Simulation summary

## (111)-oriented bixbyite-phase Y₂O₃ with HCl adsorbed on its previously bare surface at an areal density of 9.3 nm⁻², removal of one surface atom as H2O(g), 1.94 nm² slab cell
r2SCAN+rVV10 results
remark: not checked against measurements; a rebuilt layer, which a real surface needn't reach; an upper bound
E_removal (easiest site found, any ligands from the surface): 0.75 eV